{"formula": "underdense amorphous InGaZnO4 of density 4.75 g/cm³", "case": "Ga atom (bonded to 4 O at 1.82 to 1.88 Å) (the lower in coupling of 2 such), undefected host, quenched structure no. 7", "xc": "r2SCAN", "remark": "such values missed their lab check; a learned potential made the glass", "quadrupole coupling C_Q of ⁷¹Ga [MHz]": -10.6, "field-gradient asymmetry η": 0.55}